DFT results

rev-vdW-DF2 gives an adlayer of CoCp on Co(0001) (0.85 nm² cell) (remark: lies above a mixture of thinner and denser layers in rev-vdW-DF2) a Φ at 2.4 adsorbates per nm² of 3.97 eV and a Δq$_{Bader}$ per adsorbate (mean, negative for electron gain) at 2.4 nm⁻² of -0.22 e.
PBEsol predicts that an isolated [111] nanowire with a diameter of 1.06 nm, made of cobalt aluminide in Pm$\bar{3}$m (38 atoms per repeat, as Al19Co19) (remark: this method missed its lab check on elements' work functions) has a work function of 4.71 eV.
r2SCAN+rVV10 gives coherently strained Al on W(100) (3 monolayers) (remark: the slab's magnetism may be an artefact) a work function of 4.62 eV, a shortest distance between the first layer and substrate W atoms of 2.67 Å, a net Bader charge per atom of the first layer of 1.15 e and an abs(μ$_{spin}$) per atom (Hirshfeld, top layer) of 0.00 μ_B.
RPBE//r2SCAN+rVV10 predicts that initially pristine TiN (100), with 11.2 N per nm² replaced by O (0.71 nm² cell) (remark: the slab may be too thin) has a work function of 2.23 eV and a ΔWF vs. unmodified surface of -0.40 eV.
RPBE//r2SCAN+rVV10 gives S adsorbed on clean Al(110), coverage 2.2 nm⁻² (0.90 nm² cell) (remark: r2SCAN+rVV10 missed its lab check on level shifts) a work function of 4.15 eV and a ΔWF vs. unmodified surface of 0.12 eV.
PBEsol on rescaled r2SCAN geometries predicts that an unsupported (100) film with a thickness of 0.47 nm, made of molybdenum in Im$\bar{3}$m (3 atomic layers) (remark: this method missed its lab check on elements' work functions) has a work function of 4.06 eV.
r2SCAN+rVV10 gives F adsorbed on clean Ru(0001), coverage 23.8 nm⁻² (0.76 nm² cell) (remark: a rebuilt layer, which a real surface needn't reach; this method missed its lab check on level shifts) a work function of 7.74 eV and a ΔWF vs. unmodified surface of 2.67 eV.
rev-vdW-DF2 gives an adlayer of OH on the Si-terminated (011) surface of MnP-type RhSi (lattice parameters b < a < c) (1.58 nm² cell) (remark: the surface itself rearranges; lies above a mixture of thinner and denser layers in rev-vdW-DF2) a Φ at 6.3 adsorbates per nm² of 4.86 eV, a Δq$_{Bader}$ per adsorbate (mean, negative for electron gain) at 6.3 nm⁻² of -0.78 e, a Φ at 7.6 adsorbates per nm² of 4.99 eV, a Δq$_{Bader}$ per adsorbate (mean, negative for electron gain) at 7.6 nm⁻² of -0.78 e, a Φ at 10.1 adsorbates per nm² of 4.64 eV and a Δq$_{Bader}$ per adsorbate (mean, negative for electron gain) at 10.1 nm⁻² of -0.79 e.
PBEsol on rescaled r2SCAN geometries gives an unsupported (001) film with a thickness of 0.78 nm, made of molybdenum disilicide in I4/mmm (6 atomic layers, both faces Si-terminated and cut 1.29 Å above the next Mo layer, with 9.7 O atoms/nm² adsorbed in an ordered layer on the top face) (remark: this method missed its lab check on elements' work functions; partly reconstructed from the ideal cut) a mean work function φ (upper and lower surfaces) of 4.78 eV.
rev-vdW-DF2 gives an adlayer of NH on the Si-terminated (111) surface of NiSi$_2$ (1.15 nm² cell) (remark: the surface itself rearranges; at best metastable in rev-vdW-DF2) a Φ at 9.5 adsorbates per nm² of 3.77 eV, a Δq$_{Bader}$ per adsorbate (mean, negative for electron gain) at 9.5 nm⁻² of -1.41 e, a Φ at 13.0 adsorbates per nm² of 4.31 eV and a Δq$_{Bader}$ per adsorbate (mean, negative for electron gain) at 13.0 nm⁻² of -1.37 e.
rev-vdW-DF2 gives an adlayer of Me-amd on Ni-terminated δ-Ni2Si(100) (axes b < a < c) (1.57 nm² cell, Me-amd: N,N'-dimethylacetamidinate) a Φ at 2.5 adsorbates per nm² of 2.94 eV, a Δq$_{Bader}$ per adsorbate (mean, negative for electron gain) at 2.5 nm⁻² of -0.64 e, a Φ at 3.2 adsorbates per nm² of 2.70 eV, a Δq$_{Bader}$ per adsorbate (mean, negative for electron gain) at 3.2 nm⁻² of -0.66 e, a Φ at 3.8 adsorbates per nm² of 2.43 eV and a Δq$_{Bader}$ per adsorbate (mean, negative for electron gain) at 3.8 nm⁻² of -0.72 e.
rev-vdW-DF2 gives a layer of adsorbed CN on Ni/Si-terminated NiSi(010) (lattice parameters b < a < c) (1.16 nm² cell) (remark: the surface itself rearranges) a Φ at 3.5 adsorbates per nm² of 5.31 eV and a Δq$_{Bader}$ per adsorbate (mean, negative for electron gain) at 3.5 nm⁻² of -0.96 e.
rev-vdW-DF2 predicts that an atomic N overlayer on the mixed Sc/Si termination of ScSi(010) (axis convention c < a < b) (1.16 nm² cell) has a Φ at 0.9 adsorbates per nm² of 3.11 eV and a Δq$_{Bader}$ per adsorbate (mean, negative for electron gain) at 0.9 nm⁻² of -1.91 e.
r2SCAN+rVV10 gives one Mo atom on free-standing graphene with a six-atom hole (one ring) whose 6 rim atoms are replaced by O (where it lands, in a periodic sheet of 66 atoms) a work function Φ from the vacuum level on the atom's side of 3.91 eV.
rev-vdW-DF2 gives an adlayer of NbCp on Si-terminated NbSi2(10-12) (2.05 nm² cell) a Φ at 0.5 adsorbates per nm² of 4.51 eV, a Δq$_{Bader}$ per adsorbate (mean, negative for electron gain) at 0.5 nm⁻² of 0.71 e, a Φ at 1.0 adsorbates per nm² of 4.17 eV, a Δq$_{Bader}$ per adsorbate (mean, negative for electron gain) at 1.0 nm⁻² of 0.68 e, a Φ at 1.5 adsorbates per nm² of 4.07 eV and a Δq$_{Bader}$ per adsorbate (mean, negative for electron gain) at 1.5 nm⁻² of 0.63 e.
r2SCAN+rVV10 gives coherently strained Ag on Fe(100) (1 monolayer) a work function of 4.36 eV, a shortest distance between the first layer and substrate Fe atoms of 2.75 Å, a net Bader charge per atom of the first layer of -0.21 e, an abs(μ$_{spin}$) per atom (Hirshfeld, top layer) of 0.03 μ_B and a d-band center of the top layer relative to the Fermi level of -4.62 eV.
rev-vdW-DF2 gives an adlayer of CH on Ir(211) (1.09 nm² cell) a Φ at 7.3 adsorbates per nm² of 4.50 eV, a Δq$_{Bader}$ per adsorbate (mean, negative for electron gain) at 7.3 nm⁻² of -0.35 e, a Φ at 9.1 adsorbates per nm² of 4.20 eV, a Δq$_{Bader}$ per adsorbate (mean, negative for electron gain) at 9.1 nm⁻² of -0.32 e, a Φ at 11.0 adsorbates per nm² of 3.88 eV and a Δq$_{Bader}$ per adsorbate (mean, negative for electron gain) at 11.0 nm⁻² of -0.30 e.
rev-vdW-DF2 gives an adlayer of EtCp on Al/Ir-terminated IrAl(110) (1.79 nm² cell) (remark: a forced packing, past saturation) a Φ at 4.5 adsorbates per nm² of 3.99 eV and a Δq$_{Bader}$ per adsorbate (mean, negative for electron gain) at 4.5 nm⁻² of -0.33 e.
rev-vdW-DF2 predicts that NH$_2$/HfN(100), Hf/N-terminated surface (1.03 nm² cell) (remark: the program warned about an electronic state) has a Φ at 11.7 adsorbates per nm² of 2.65 eV and a Δq$_{Bader}$ per adsorbate (mean, negative for electron gain) at 11.7 nm⁻² of -0.59 e.
r2SCAN+rVV10 predicts that an inhibitor layer of phenylphosphonic acid (bound by PhPO3H2 → PC6H6O3* + ½ H2) on bare Cu(111) (1.48 nm² cell, 0.7 molecules per nm²) has a work function of 4.34 eV.
RPBE on rescaled r2SCAN geometries predicts that a free-standing 1.01 nm diameter [100] nanowire of W in Im-3m (16 atoms per repeat) (remark: this method missed its lab check on elements' work functions) has a work function of 4.01 eV.
rev-vdW-DF2 predicts that an adlayer of acac on Al-terminated θ-CuAl2(001) (1.46 nm² cell, acac: acetylacetonate) (remark: the surface itself rearranges) has a Φ at 4.1 adsorbates per nm² of 2.64 eV.
r2SCAN+rVV10 gives one Cs atom on free-standing graphene with a divacancy whose 4 rim atoms are replaced by O (where it lands, in a periodic sheet of 70 atoms) a work function Φ from the vacuum level on the atom's side of 2.56 eV.
rev-vdW-DF2 predicts that Al-terminated Al$_3$Ta(110) with an adlayer of F atoms (1.4 nm² cell) (remark: the surface itself rearranges) has a Φ at 10.8 adsorbates per nm² of 4.76 eV and a Δq$_{Bader}$ per adsorbate (mean, negative for electron gain) at 10.8 nm⁻² of -0.94 e.